First-principles data

r2SCAN+D3(BJ) run on TiCl4 [C2/c] finished: mean electronic dielectric constant ε∞ = 3.777, isotropically averaged refractive index n(λ → ∞) = 1.943
PBEsol run on ordered Hf0.25Ti0.75O2 [No. 65], uniaxial [010] strain of +1.5% finished: distance from Ti to its farthest first-shell neighbor = 2.049 Å
PBE+D3(BJ) run on ordered Al0.125In0.875P [No. 187] finished: mass per unit volume = 4.046 g/cm3, average nearest-neighbor distance ⟨dNN⟩ = 2.399 Å, lattice parameter a = 8.397 Å, unit-cell edge length c = 7.249 Å, average of the 3 shortest interatomic distances from the In site = 2.441 Å
PBE run on SnSSe, sheet (remark: without LO-TO splitting) finished: highest Γ-point phonon frequency = 321 cm-1
r²SCAN run on NaTlO [P63mc], +1% biaxial strain in the (0001) plane finished: cell volume per atom = 20.4 Å³/atom
PBEsol run on ordered Sn0.75Ge0.25O2 [No. 8] finished: mass per unit volume = 5.941 g/cm3, average nearest-neighbor distance ⟨dNN⟩ = 1.979 Å, lattice parameter a = 10.70 Å, cell length b = 3.962 Å, unit-cell edge length c = 7.877 Å, cell angle beta (conventional cell) = 111.3 °
GFN1-xTB (tight binding) run on SnPbSi6 [R3m] (remark: without LO-TO splitting) finished: highest Γ-point phonon frequency = 440 cm-1
vdW-DF2 run on MgCd4ZnS6 [No. 156], biaxially strained by +2.4% in the (10-10) plane, cell otherwise fixed finished: harmonic mean of the directional hole effective masses = 0.449 m_e
PBE+U run on EuOs4Pb12 [No. 204] finished: lattice parameter a = 9.951 Å
PBE run on Al3As2Sb [No. 156] finished: harmonic mean of the directional hole effective masses = 0.214 m_e, Voigt–Reuss–Hill shear modulus = 35.77 GPa, Young's modulus (Voigt–Reuss–Hill average) = 89.24 GPa, elastic stiffness constant C11 = 111.9 GPa, elastic stiffness constant C12 = 34.52 GPa
PBEsol run on ordered Ga1.5Al0.5O3 [No. 8], sheared by +0.75% between the [100] and [010] axes finished: CBM effective mass = 0.27 m_e
PBE+D3(BJ) run on ZnSiN2 [P-6m2] finished: cell volume per atom = 11.5 Å³/atom
r2SCAN+rVV10 run on PbCdTe2 [Cm] finished: calculated band gap = 0.94 eV
PBEsol run on ordered GeS0.4Te0.6 [No. 139] finished: formation enthalpy = -0.10 eV per atom
LDA run on pentlandite Co9S8 finished: N(E) within ~0.4 eV of EF = 0.411 states/eV per atom
r²SCAN run on W2MoVS8 [No. 25], -0.75% isotropic strain within the (010) plane finished: N(E) within ~0.4 eV of EF = 0.224 states/eV per atom
PET-OMat-S (machine-learned potential) run on Zn2SnSe2Te [No. 139] finished: cell volume per atom = 24.5 Å³/atom
MACE-MPA-0 (machine-learned potential) run on Ti4VCN4 [No. 71], +0.8% isotropic strain within the (001) plane finished: cell volume per atom = 9.5 Å³/atom
MACE-MPA-0 (machine-learned potential) run on SnSi3C2Ge2 [P3m1] finished: elastic stiffness constant C44 = 2.77 GPa
PBEsol run on HfZrTi2Se8 [No. 21] (remark: without LO-TO splitting) finished: highest Γ-point phonon frequency = 266 cm-1
PBEsol run on tiemannite (HgSe), +1.5% isotropic strain within the (001) plane finished: E_strain = 1.368 meV atom⁻¹, mean in-plane stress σ∥ (positive = tensile) = 0.528 GPa
PBE run on SnSiGe [Cm], -0.8% biaxial strain in the (100) plane finished: cell volume per atom = 26.0 Å³/atom
PET-OMat-S (machine-learned potential) run on FeNiO3 [No. 148], +2% isotropic strain within the (10-10) plane finished: cell volume per atom = 10.4 Å³/atom
PBE run on YCd2 [P6/mmm], +3% biaxial strain in the (11-20) plane finished: strain component in the direction normal to (11-20) = -1.651 %